{"compound": "Cs2NiBr5(100) surface", "space_group": "I4mm", "system": "15.0 Å thick film", "method": "r2SCAN", "⟨d_NN⟩ [Å]": 2.717, "z_max − z_min of the slab's atomic positions [Å]": 14.68, "minimum atomic pair distance r_min [Å]": 2.362}
{"compound": "Rb2AcOsO6", "space_group": "Fm-3m", "system": "(110) surface, 6.1 Å film", "method": "r2SCAN", "⟨d_NN⟩ [Å]": 2.105, "z_max − z_min of the slab's atomic positions [Å]": 4.997, "minimum atomic pair distance r_min [Å]": 1.755}
{"compound": "HfIrCuAl(110) surface", "space_group": "F-43m", "system": "6.6 Å thick film", "method": "r2SCAN", "⟨d_NN⟩ [Å]": 2.614, "z_max − z_min of the slab's atomic positions [Å]": 4.536, "minimum atomic pair distance r_min [Å]": 2.563}
{"compound": "ordered Mg0.2Cd0.4Zn0.4Se(11-20) surface", "space_group": "R3m", "system": "8.3 Å thick film", "method": "HSE06", "⟨d_NN⟩ [Å]": 2.494, "z_max − z_min of the slab's atomic positions [Å]": 7.008, "minimum atomic pair distance r_min [Å]": 2.395}
{"compound": "Ta2Ru(110) surface", "space_group": "P4/mmm", "system": "9.0 Å thick film", "method": "r2SCAN", "⟨d_NN⟩ [Å]": 2.678, "z_max − z_min of the slab's atomic positions [Å]": 6.904, "minimum atomic pair distance r_min [Å]": 2.552}
{"compound": "AgCu3(11-20) surface", "space_group": "R-3m", "system": "5.3 Å thick film", "method": "r2SCAN", "⟨d_NN⟩ [Å]": 2.476, "z_max − z_min of the slab's atomic positions [Å]": 4.505, "minimum atomic pair distance r_min [Å]": 2.409}
{"compound": "BaAu(100) surface", "space_group": "Pnma", "system": "12.4 Å thick film", "method": "PBEsol", "⟨d_NN⟩ [Å]": 3.134, "z_max − z_min of the slab's atomic positions [Å]": 11.08, "minimum atomic pair distance r_min [Å]": 2.997}
{"compound": "Y2PdAs2(11-20) surface", "space_group": "P63mc", "system": "6.4 Å thick film", "method": "PBEsol", "⟨d_NN⟩ [Å]": 2.689, "z_max − z_min of the slab's atomic positions [Å]": 4.699, "minimum atomic pair distance r_min [Å]": 2.486}
{"compound": "ordered In0.5Ga0.5Se0.5Te0.5", "space_group": "P63mc", "system": "two-dimensional crystal, 1-layer", "method": "HSE06+D3", "⟨d_NN⟩ [Å]": 2.639, "thickness between the outermost atoms [Å]": 5.137, "cell length a [Å]": 4.049}
{"compound": "Ru2IrCo(11-20) surface", "space_group": "P-6m2", "system": "5.3 Å thick film", "method": "r2SCAN", "⟨d_NN⟩ [Å]": 2.508, "z_max − z_min of the slab's atomic positions [Å]": 3.937, "minimum atomic pair distance r_min [Å]": 2.429}
{"compound": "Hf5Fe4Zn(101) surface", "space_group": "P4/mmm", "system": "12.2 Å thick film", "method": "r2SCAN", "⟨d_NN⟩ [Å]": 2.625, "z_max − z_min of the slab's atomic positions [Å]": 11.24, "minimum atomic pair distance r_min [Å]": 2.455}
{"compound": "Nb3Ni2", "space_group": "I4/mmm", "system": "(110) surface, 9.0 Å film", "method": "r2SCAN", "⟨d_NN⟩ [Å]": 2.551, "z_max − z_min of the slab's atomic positions [Å]": 6.935, "minimum atomic pair distance r_min [Å]": 2.446}
{"compound": "ZrPtIn", "space_group": "F-43m", "system": "(110) surface, 6.7 Å film", "method": "r2SCAN", "⟨d_NN⟩ [Å]": 2.695, "z_max − z_min of the slab's atomic positions [Å]": 4.635, "minimum atomic pair distance r_min [Å]": 2.650}
{"compound": "YbCuAs2(100) surface", "space_group": "P4/nmm", "system": "3.9 Å thick film", "method": "r2SCAN", "⟨d_NN⟩ [Å]": 2.518, "z_max − z_min of the slab's atomic positions [Å]": 3.246, "minimum atomic pair distance r_min [Å]": 2.326}
{"compound": "Pb2CGe(11-20) surface", "space_group": "R3m", "system": "4.0 Å thick film", "method": "r2SCAN", "⟨d_NN⟩ [Å]": 2.338, "z_max − z_min of the slab's atomic positions [Å]": 3.285, "minimum atomic pair distance r_min [Å]": 2.197}
{"compound": "GaAs(100) surface", "space_group": "P42/mnm", "system": "6.9 Å thick film", "method": "HSE06", "⟨d_NN⟩ [Å]": 2.409, "z_max − z_min of the slab's atomic positions [Å]": 4.704, "minimum atomic pair distance r_min [Å]": 2.376}